Simulation summary

Within HSE06 with spin–orbit coupling, the Ga$_{0.6875}$In$_{0.3125}$Sb–Al$_{0.375}$In$_{0.625}$Sb heterointerface on InAs$_{0.375}$Sb$_{0.625}$(001) (remark: a layer has next to no gap) is found to have a conduction band lineup (Al0.375In0.625Sb measured from Ga0.6875In0.3125Sb) of 0.504 eV, a valence band lineup (Ga0.6875In0.3125Sb measured from Al0.375In0.625Sb) of 0.226 eV, a calculated band gap of Ga0.6875In0.3125Sb of 0.0412 eV and a calculated band gap of Al0.375In0.625Sb of 0.772 eV.
Within HSE06 with spin–orbit coupling, the Ga$_{0.6875}$In$_{0.3125}$As–In$_{0.9375}$Al$_{0.0625}$As$_{0.375}$P$_{0.625}$ heterointerface on In$_{0.75}$Al$_{0.25}$As(001) is found to have a conduction band lineup (In0.9375Al0.0625As0.375P0.625 measured from Ga0.6875In0.3125As) of 0.245 eV, a valence band lineup (Ga0.6875In0.3125As measured from In0.9375Al0.0625As0.375P0.625) of 0.394 eV, a calculated band gap of Ga0.6875In0.3125As of 0.364 eV and a calculated band gap of In$_{0.9375}$Al$_{0.0625}$As$_{0.375}$P$_{0.625}$ of 1.00 eV.
the Ga$_{0.6875}$Al$_{0.3125}$N–Ga$_{0.125}$Al$_{0.875}$N heterointerface on AlN(0001) was studied in HSE06 with spin–orbit coupling, where its conduction band lineup (Ga0.125Al0.875N measured from Ga0.6875Al0.3125N) equals 0.794 eV, its calculated band gap of Ga0.6875Al0.3125N equals 3.97 eV and its calculated band gap of Ga0.125Al0.875N equals 5.33 eV.
Within HSE06 with spin–orbit coupling, the Ga$_{0.5625}$In$_{0.4375}$Sb–Al$_{0.9375}$In$_{0.0625}$Sb heterointerface on In$_{0.25}$Al$_{0.75}$Sb(001) is found to have a conduction band lineup (Al0.9375In0.0625Sb measured from Ga0.5625In0.4375Sb) of 0.716 eV, a valence band lineup (Ga0.5625In0.4375Sb measured from Al0.9375In0.0625Sb) of 0.419 eV, a calculated band gap of Ga0.5625In0.4375Sb of 0.256 eV and a calculated band gap of Al0.9375In0.0625Sb of 1.39 eV.
the Ge$_{0.5}$Si$_{0.5}$–Ge$_{0.3125}$Si$_{0.6875}$ heterointerface on Ge(110) was studied in HSE06 with spin–orbit coupling, where its conduction band lineup (Ge0.3125Si0.6875 measured from Ge0.5Si0.5) equals -0.129 eV, its valence band lineup (Ge0.5Si0.5 measured from Ge0.3125Si0.6875) equals 0.0893 eV, its calculated band gap of Ge0.5Si0.5 equals 0.893 eV and its calculated band gap of Ge0.3125Si0.6875 equals 0.853 eV.
Within HSE06 with spin–orbit coupling, In0.3125Ga0.6875As/GaAs on GaAs(001) is found to have a conduction band lineup (GaAs measured from In$_{0.3125}$Ga$_{0.6875}$As) of 0.288 eV, a valence band lineup (In$_{0.3125}$Ga$_{0.6875}$As measured from GaAs) of 0.138 eV, a calculated band gap of In$_{0.3125}$Ga$_{0.6875}$As of 0.878 eV and a calculated band gap of GaAs of 1.30 eV.
Within HSE06 with spin–orbit coupling, the Ga$_{0.5}$In$_{0.5}$P–In$_{0.125}$Al$_{0.375}$Ga$_{0.5}$P heterointerface on GaAs$_{0.3125}$P$_{0.6875}$(001) is found to have a conduction band lineup (In0.125Al0.375Ga0.5P measured from Ga0.5In0.5P) of -0.148 eV, a valence band lineup (Ga0.5In0.5P measured from In0.125Al0.375Ga0.5P) of 0.319 eV, a calculated band gap of Ga0.5In0.5P of 2.02 eV and a calculated band gap of In$_{0.125}$Al$_{0.375}$Ga$_{0.5}$P of 2.19 eV.
In0.4375Ga0.5625Sb/In0.1875Al0.8125Sb on AlSb(001) was studied in HSE06 with spin–orbit coupling, where its conduction band lineup (In$_{0.1875}$Al$_{0.8125}$Sb measured from In$_{0.4375}$Ga$_{0.5625}$Sb) equals 0.668 eV, its valence band lineup (In$_{0.4375}$Ga$_{0.5625}$Sb measured from In$_{0.1875}$Al$_{0.8125}$Sb) equals 0.429 eV, its calculated band gap of In$_{0.4375}$Ga$_{0.5625}$Sb equals 0.300 eV and its calculated band gap of In$_{0.1875}$Al$_{0.8125}$Sb equals 1.40 eV.
Within HSE06 with spin–orbit coupling, In0.8125Ga0.1875P/In0.6875Al0.3125As0.4375P0.5625 on In0.625Al0.375As(001) is found to have a conduction band lineup (In$_{0.6875}$Al$_{0.3125}$As$_{0.4375}$P$_{0.5625}$ measured from In$_{0.8125}$Ga$_{0.1875}$P) of 0.158 eV, a valence band lineup (In$_{0.8125}$Ga$_{0.1875}$P measured from In$_{0.6875}$Al$_{0.3125}$As$_{0.4375}$P$_{0.5625}$) of -0.00546 eV, a calculated band gap of In$_{0.8125}$Ga$_{0.1875}$P of 1.28 eV and a calculated band gap of In$_{0.6875}$Al$_{0.3125}$As$_{0.4375}$P$_{0.5625}$ of 1.43 eV.
the InP$_{0.5}$As$_{0.5}$–Al$_{0.125}$In$_{0.875}$As heterointerface on InP(001) was studied in HSE06 with spin–orbit coupling, where its conduction band lineup (Al0.125In0.875As measured from InP0.5As0.5) equals -0.0618 eV, its valence band lineup (InP0.5As0.5 measured from Al0.125In0.875As) equals -0.173 eV, its calculated band gap of InP0.5As0.5 equals 0.834 eV and its calculated band gap of Al0.125In0.875As equals 0.600 eV.
the Cd$_{0.625}$Zn$_{0.375}$Se–Hg$_{0.125}$Zn$_{0.5625}$Cd$_{0.1875}$Mg$_{0.125}$S$_{0.125}$Se$_{0.875}$ heterointerface on InP(001) was studied in HSE06 with spin–orbit coupling, where its conduction band lineup (Hg0.125Zn0.5625Cd0.1875Mg0.125S0.125Se0.875 measured from Cd0.625Zn0.375Se) equals 0.109 eV, its valence band lineup (Cd0.625Zn0.375Se measured from Hg0.125Zn0.5625Cd0.1875Mg0.125S0.125Se0.875) equals 0.0179 eV, its calculated band gap of Cd0.625Zn0.375Se equals 1.62 eV and its calculated band gap of Hg$_{0.125}$Zn$_{0.5625}$Cd$_{0.1875}$Mg$_{0.125}$S$_{0.125}$Se$_{0.875}$ equals 1.74 eV.
Within a dielectric-dependent hybrid with spin–orbit coupling, the NaNbO$_{3}$–CaZrO$_{3}$ heterointerface on GdScO$_{3}$(001) (remark: this method failed a lab check: barrier for electrons) is found to have a conduction band lineup (CaZrO$_{3}$ measured from NaNbO$_{3}$) of 2.44 eV.